{"compound": "GaAlNAs", "space_group": "Pmm2", "system": "-2% uniaxial strain along [001]", "method": "PBE+D3(BJ)", "DOS within ~0.2 eV of E_F [states/eV per atom]": 0.125, "elastic strain energy [meV per atom]": 1.065, "uniaxial normal stress (compression negative) [GPa]": -1.434}
{"compound": "Ag6ZnAl", "space_group": "No. 123", "method": "LDA", "remark": "doubtful: the k-mesh, or the interpolation on it, may be too coarse", "DOS within ~0.2 eV of E_F [states/eV per atom]": 0.310}
{"compound": "Ag4SbAs", "space_group": "No. 99", "method": "optB88-vdW", "DOS within ~0.2 eV of E_F [states/eV per atom]": 0.440}
{"compound": "VPtS4", "space_group": "C2/m", "method": "PBE+D3(BJ)", "DOS within ~0.2 eV of E_F [states/eV per atom]": 0.354, "spin polarisation in the vicinity of the Fermi level [%]": 74.54, "highest spin magnetic moment among all atomic sites [μB]": 1.126}
{"compound": "Ru2NiCu", "space_group": "No. 166", "method": "PBE", "DOS within ~0.2 eV of E_F [states/eV per atom]": 1.276, "average v_F [10⁵ m/s]": 3.161}
{"compound": "Ca2Ag2CTe", "space_group": "No. 187", "system": "lattice parameters set to Sr2Ag2CTe values", "method": "PBE", "remark": "doubtful", "DOS within ~0.2 eV of E_F [states/eV per atom]": 0.036}
{"compound": "MnRhNiGe", "space_group": "F-43m", "method": "RPBE", "DOS within ~0.2 eV of E_F [states/eV per atom]": 0.839, "average v_F [10⁵ m/s]": 3.493, "spin polarisation in the vicinity of the Fermi level [%]": -35.86, "highest spin magnetic moment among all atomic sites [μB]": 3.793}
{"compound": "rutile WO2", "space_group": "P42/mnm", "method": "LDA", "DOS within ~0.2 eV of E_F [states/eV per atom]": 0.261}
{"compound": "Nb4CN3", "space_group": "No. 221", "method": "PBE", "remark": "doubtful", "DOS within ~0.2 eV of E_F [states/eV per atom]": 0.515}
{"compound": "FeMnO3", "space_group": "No. 148", "method": "PBE", "DOS within ~0.2 eV of E_F [states/eV per atom]": 0.372, "spin polarisation in the vicinity of the Fermi level [%]": -99.98, "highest spin magnetic moment among all atomic sites [μB]": 3.508}
{"compound": "NiH", "space_group": "Fm-3m", "method": "PBE", "remark": "doubtful", "DOS within ~0.2 eV of E_F [states/eV per atom]": 0.397}
{"compound": "hcp Zr", "method": "r²SCAN", "DOS within ~0.2 eV of E_F [states/eV per atom]": 0.844, "average v_F [10⁵ m/s]": 3.418}
{"compound": "Ba2FeVO6", "space_group": "No. 25", "system": "-4.5% (100) biaxial strain", "method": "PBE", "DOS within ~0.2 eV of E_F [states/eV per atom]": 0.253, "spin polarisation in the vicinity of the Fermi level [%]": -29.92, "highest spin magnetic moment among all atomic sites [μB]": 2.967}
{"compound": "TaWRu", "space_group": "No. 38", "method": "r²SCAN", "DOS within ~0.2 eV of E_F [states/eV per atom]": 0.774}
{"compound": "InBi3Te3", "space_group": "No. 160", "system": "+1% (0001) biaxial strain", "method": "PBE+D3(BJ)", "remark": "doubtful: the average over energy may be far from the value at the Fermi level itself, and can even change the other way", "DOS within ~0.2 eV of E_F [states/eV per atom]": 0.529}
{"compound": "Cu", "space_group": "No. 225", "method": "PBEsol", "DOS within ~0.2 eV of E_F [states/eV per atom]": 0.298, "average v_F [10⁵ m/s]": 10.94}
{"compound": "TiVGe2", "space_group": "No. 47", "method": "LDA", "DOS within ~0.2 eV of E_F [states/eV per atom]": 0.727, "average v_F [10⁵ m/s]": 3.716}
{"compound": "AgAlNCl", "space_group": "R3m", "method": "PBE+D3(BJ)", "DOS within ~0.2 eV of E_F [states/eV per atom]": 0.434}
{"compound": "HfTi3NbN5", "space_group": "No. 160", "system": "-1% (0001) biaxial strain", "method": "r²SCAN", "DOS within ~0.2 eV of E_F [states/eV per atom]": 0.382}
{"compound": "Sn3SiGe4", "space_group": "R3", "system": "-1% biaxial strain in the (0001) plane", "method": "r²SCAN", "DOS within ~0.2 eV of E_F [states/eV per atom]": 0.284, "elastic strain energy [meV per atom]": 1.801, "mean in-plane stress σ_∥ (positive = tensile) [GPa]": -1.089}
{"compound": "VTi3Si2Ge2", "space_group": "No. 6", "system": "-1.2% (010) biaxial strain", "method": "r²SCAN", "DOS within ~0.2 eV of E_F [states/eV per atom]": 0.484, "elastic strain energy [meV per atom]": 3.678, "mean in-plane stress σ_∥ (positive = tensile) [GPa]": -3.271}
{"compound": "Si3GeSn2", "space_group": "No. 44", "system": "+2% (001) biaxial strain", "method": "LDA", "remark": "doubtful", "DOS within ~0.2 eV of E_F [states/eV per atom]": 0.046}
{"compound": "Ca2LaCP", "space_group": "No. 99", "system": "+1.5% (001) biaxial strain", "method": "WC", "DOS within ~0.2 eV of E_F [states/eV per atom]": 0.116}
{"compound": "Ba2Mn3As2O2", "space_group": "I-4m2", "system": "-3% uniaxial strain along [110], other dimensions held", "method": "PBEsol", "DOS within ~0.2 eV of E_F [states/eV per atom]": 0.439, "highest spin magnetic moment among all atomic sites [μB]": 3.269, "elastic strain energy [meV per atom]": 7.007, "uniaxial normal stress (compression negative) [GPa]": -4.271}
{"compound": "ThGeSe", "space_group": "No. 139", "method": "LDA", "remark": "doubtful", "DOS within ~0.2 eV of E_F [states/eV per atom]": 0.213}
{"compound": "CaIrO3", "space_group": "No. 140", "method": "r²SCAN", "DOS within ~0.2 eV of E_F [states/eV per atom]": 0.496}
{"compound": "Fe2PtPd", "space_group": "No. 123", "method": "PBEsol", "DOS within ~0.2 eV of E_F [states/eV per atom]": 0.618, "average v_F [10⁵ m/s]": 4.313, "spin polarisation in the vicinity of the Fermi level [%]": -50.44, "highest spin magnetic moment among all atomic sites [μB]": 2.914}
{"compound": "A15 Cr3Si", "method": "PBE", "DOS within ~0.2 eV of E_F [states/eV per atom]": 0.718}
{"compound": "VSnSe4", "system": "2D slab, uniaxial Δa/a_0 = -2%, with a the shortest lattice vector", "method": "PBE", "DOS within ~0.2 eV of E_F [states/eV per atom]": 0.373}
{"compound": "Ta3Al5", "space_group": "Pmmm", "method": "PBE", "DOS within ~0.2 eV of E_F [states/eV per atom]": 0.505}
{"compound": "YPbPS", "space_group": "P4/mmm", "system": "-1.5% biaxial strain in the (001) plane", "method": "PW91", "remark": "doubtful", "DOS within ~0.2 eV of E_F [states/eV per atom]": 0.048}
{"compound": "HfPtS2Te2", "system": "2D slab, uniaxial strain ε_yy = +1%, y in-plane and ⊥ shortest lattice vector", "method": "PBEsol", "DOS within ~0.2 eV of E_F [states/eV per atom]": 0.284, "elastic strain energy [meV per atom]": 0.295, "uniaxial stress (tension positive) [N/m]": 0.399}